First-principles data

According to GGA-PBEsol, Sn₄Ni₃ (No. 2) has an average DOS within approximately ±0.4 eV of the Fermi level of 0.437 states/eV per atom.
At the HISS level, Ga₃AlCa₄As₄O₄ (No. 8) shows a calculated energy band gap of 2.68 eV.
According to r2SCAN+D3(BJ), a neutral S vacancy in GaAlSeS (P-3m1) (32-atom cell, from the pure elements) (remark: doubtful: the cell, or its vacuum, may be too small for this result) has an E_f of 3.27 eV.
At the GGA-PBEsol level, Ni replacing Cr (NiCr) in Al₂CuCr (No. 123) (substituted fraction x = 1/8) shows an average DOS within approximately ±0.4 eV of the Fermi level of 0.544 states/eV per atom, a spin polarisation near the Fermi level of 0.49 %, a total magnetization of the cell of 9.06 Bohr magnetons and a largest local spin magnetic moment μ_spin of 1.911 Bohr magnetons.